Computed values

| formula | symmetry | case | observed | functional | calculated min. direct gap [eV] |
|---|---|---|---|---|---|
| ordered Cd0.75Hg0.25Te | R3m | - | Cd0.75Hg0.25Te (alloy, F-43m): optical gap = 1.15 eV (film, electrodeposited as x = 0.72, annealed at 300 C with Hg loss, optical absorption) | HSE06 hybrid DFT | 0.909 |
| La2O2Se | I4/mmm | biaxially strained by -0.5% in the (001) plane | - | DFT (PBEsol) | 2.513 |